When iridium nickel silicide (IrNiSi2) in Pm is calculated with PBEsol, the average volume per atom is 13.1 A^3/atom.
We ran PET-MAD-S 1.6 (machine-learned potential) on SnZnGe2N4 in Cm (remark: without LO-TO splitting) and found that its highest phonon wavenumber at q = 0 (without LO–TO splitting) is 839 cm⁻¹.